Simulation summary

When BaSi₂O₅ [No. 64] (face: (0 0 1), atoms: as cut) is calculated with a search for surface states (r²SCAN), the calculated part of the gap that surface states fill is 4.93 eV.
We ran a search for surface states (r²SCAN) on InP₃O₉ [No. 2] (remark: may differ on a face or cut of like energy) and found that its calculated part of the gap that surface states fill is 3.07 eV, its calculated reach of filled surface states into the gap is 1.65 eV and its calculated reach of empty surface states into the gap is 1.42 eV.
When Ag2MgGeO4 [Pc] is calculated with a search for surface states (r²SCAN+rVV10) (remark: may differ on a face or cut of like energy; a learned potential puts a cut that couldn't be used 0.06 J/m² lower), the calculated part of the gap that surface states fill is 0.35 eV, the calculated reach of filled surface states into the gap is 0.35 eV and the calculated reach of empty surface states into the gap is 0.00 eV.
We ran a search for surface states (r²SCAN) on nordenskiöldine (CaSn(BO₃)₂) (face: (1 0 4), atoms: as cut) and found that its calculated part of the gap that surface states fill is 3.06 eV, its calculated reach of filled surface states into the gap is 1.41 eV and its calculated reach of empty surface states into the gap is 1.66 eV.
We ran a search for surface states (r²SCAN) on Ba6Ga2O8(O2) [I4/m] and found that its calculated part of the gap that surface states fill is 0.26 eV, its calculated reach of filled surface states into the gap is 0.26 eV and its calculated reach of empty surface states into the gap is 0.00 eV.
When ZnBeSi₂N₄ [No. 7] is calculated with a search for surface states (r²SCAN) (remark: may differ on a face or cut of like energy), the calculated part of the gap that surface states fill is 2.33 eV, the calculated reach of filled surface states into the gap is 0.81 eV and the calculated reach of empty surface states into the gap is 1.52 eV.
We ran a search for surface states (r²SCAN) on ZnGa2GeN4 [Pmn21] (remark: may differ on a face or cut of like energy) and found that its calculated part of the gap that surface states fill is 0.15 eV, its calculated reach of filled surface states into the gap is 0.12 eV and its calculated reach of empty surface states into the gap is 0.03 eV.
When orthorhombic ZnGeN₂ [No. 33] (face: (1 0 0)) is calculated with a search for surface states (r²SCAN), the calculated part of the gap that surface states fill is 0.90 eV, the calculated reach of filled surface states into the gap is 0.59 eV and the calculated reach of empty surface states into the gap is 0.31 eV.
We ran a search for surface states (r²SCAN) on wurtzite-stannite Cu₂CdSiS₄ (face: (0 1 0), atoms: as cut) and found that its calculated part of the gap that surface states fill is 0.00 eV, its calculated reach of filled surface states into the gap is 0.00 eV and its calculated reach of empty surface states into the gap is 0.00 eV.
We ran a search for surface states (r²SCAN) on BiInS₂ [No. 14] (remark: may differ on a face or cut of like energy; a narrow gap among heavy atoms, without spin-orbit coupling) and found that its calculated part of the gap that surface states fill is 0.03 eV, its calculated reach of filled surface states into the gap is 0.03 eV and its calculated reach of empty surface states into the gap is 0.00 eV.
When Ag₂HgGeTe₃S [No. 1] is calculated with a search for surface states (r²SCAN+rVV10) (remark: may differ on a face or cut of like energy; a learned potential puts a cut that couldn't be used 0.08 J/m² lower), the calculated part of the gap that surface states fill is 0.37 eV, the calculated reach of filled surface states into the gap is 0.37 eV and the calculated reach of empty surface states into the gap is 0.00 eV.
We ran a search for surface states (r²SCAN) on RhSbAs [P21/c] (remark: may differ on a face or cut of like energy; a narrow gap among heavy atoms, without spin-orbit coupling) and found that its calculated part of the gap that surface states fill is 0.41 eV.
When calcite-type InBO₃ (face: (1 0 4), atoms: as cut) is calculated with a search for surface states (r²SCAN), the calculated part of the gap that surface states fill is 1.01 eV, the calculated reach of filled surface states into the gap is 0.46 eV and the calculated reach of empty surface states into the gap is 0.55 eV.
When MgSnO₃ [No. 161] (face: (1 1 0)) is calculated with a search for surface states (r²SCAN), the calculated part of the gap that surface states fill is 1.40 eV, the calculated reach of filled surface states into the gap is 1.25 eV and the calculated reach of empty surface states into the gap is 0.15 eV.
We ran a search for surface states (r²SCAN) on B₄C [No. 8] (remark: may differ on a face or cut of like energy) and found that its calculated part of the gap that surface states fill is 3.22 eV.
When AlSnO(BO₃) [No. 62] (face: (1 0 1)) is calculated with a search for surface states (r²SCAN) (remark: may differ on a face or cut of like energy), the calculated part of the gap that surface states fill is 0.60 eV, the calculated reach of filled surface states into the gap is 0.02 eV and the calculated reach of empty surface states into the gap is 0.57 eV.
When Ag₄CdGe₂S₇ [No. 9] is calculated with a search for surface states (r²SCAN+rVV10) (remark: may differ on a face or cut of like energy; a learned potential puts a cut that couldn't be used 0.13 J/m² lower), the calculated part of the gap that surface states fill is 1.17 eV.
We ran a search for surface states (r²SCAN) on pyroxene CaZnGe₂O₆ (face: (0 1 0)) and found that its calculated part of the gap that surface states fill is 0.17 eV, its calculated reach of filled surface states into the gap is 0.17 eV and its calculated reach of empty surface states into the gap is 0.00 eV.
When AcAlO₃ [No. 221] (face: (2 1 1), atoms: as cut) is calculated with a search for surface states (r²SCAN), the calculated part of the gap that surface states fill is 2.89 eV, the calculated reach of filled surface states into the gap is 1.11 eV and the calculated reach of empty surface states into the gap is 1.79 eV.
When GaAl2N3 [Cmc21] is calculated with a search for surface states (r²SCAN), the calculated part of the gap that surface states fill is 0.74 eV, the calculated reach of filled surface states into the gap is 0.12 eV and the calculated reach of empty surface states into the gap is 0.62 eV.
When CaZn2N2 [P-3m1] (face: (1 0 1)) is calculated with a search for surface states (r²SCAN), the calculated part of the gap that surface states fill is 0.04 eV, the calculated reach of filled surface states into the gap is 0.01 eV and the calculated reach of empty surface states into the gap is 0.03 eV.
We ran a search for surface states (r²SCAN) on dolomite-type MgSn(BO₃)₂ (face: (0 0 1)) and found that its calculated part of the gap that surface states fill is 0.87 eV, its calculated reach of filled surface states into the gap is 0.62 eV and its calculated reach of empty surface states into the gap is 0.24 eV.
When BaCu₂SnSe₄ [No. 40] (face: (0 1 0), atoms: as cut) is calculated with a search for surface states (r²SCAN), the calculated part of the gap that surface states fill is 0.76 eV.
When ZnInAsSe [No. 31] is calculated with a search for surface states (r²SCAN+rVV10), the calculated part of the gap that surface states fill is 0.01 eV, the calculated reach of filled surface states into the gap is 0.01 eV and the calculated reach of empty surface states into the gap is 0.00 eV.
When Ga4SnSb2Te [I-4] is calculated with a search for surface states (r²SCAN) (remark: may differ on a face or cut of like energy; a narrow gap among heavy atoms, without spin-orbit coupling), the calculated part of the gap that surface states fill is 0.00 eV, the calculated reach of filled surface states into the gap is 0.00 eV and the calculated reach of empty surface states into the gap is 0.00 eV.
We ran a search for surface states (r²SCAN+rVV10) on Cu2CdGeTe2S2 [Fmm2] (remark: may differ on a face or cut of like energy; a narrow gap among heavy atoms, without spin-orbit coupling) and found that its calculated part of the gap that surface states fill is 0.00 eV, its calculated reach of filled surface states into the gap is 0.00 eV and its calculated reach of empty surface states into the gap is 0.00 eV.
When GaAlN₂ [No. 33] (face: (0 1 0)) is calculated with a search for surface states (r²SCAN), the calculated part of the gap that surface states fill is 0.47 eV, the calculated reach of filled surface states into the gap is 0.09 eV and the calculated reach of empty surface states into the gap is 0.38 eV.
When CdAl₄As₄S [No. 31] is calculated with a search for surface states (r²SCAN), the calculated part of the gap that surface states fill is 0.05 eV, the calculated reach of filled surface states into the gap is 0.00 eV and the calculated reach of empty surface states into the gap is 0.05 eV.
We ran a search for surface states (r²SCAN+rVV10) on Zn₂SnSiN₄ [No. 7] (face: (0 1 0)) and found that its calculated part of the gap that surface states fill is 1.34 eV, its calculated reach of filled surface states into the gap is 0.60 eV and its calculated reach of empty surface states into the gap is 0.75 eV.
When Cu₂ZnSnTeSe₃ [No. 1] (face: (2 0 3)) is calculated with a search for surface states (r²SCAN+rVV10) (remark: may differ on a face or cut of like energy; a narrow gap among heavy atoms, without spin-orbit coupling), the calculated part of the gap that surface states fill is 0.12 eV.
We ran a search for surface states (r²SCAN) on MgGa₂SiN₄ [No. 31] (remark: may differ on a face or cut of like energy) and found that its calculated part of the gap that surface states fill is 0.73 eV, its calculated reach of filled surface states into the gap is 0.32 eV and its calculated reach of empty surface states into the gap is 0.41 eV.
We ran a search for surface states (r²SCAN) on AgIn2SbTe2 [Cm] (remark: may differ on a face or cut of like energy; a narrow gap among heavy atoms, without spin-orbit coupling) and found that its calculated part of the gap that surface states fill is 0.00 eV, its calculated reach of filled surface states into the gap is 0.00 eV and its calculated reach of empty surface states into the gap is 0.00 eV.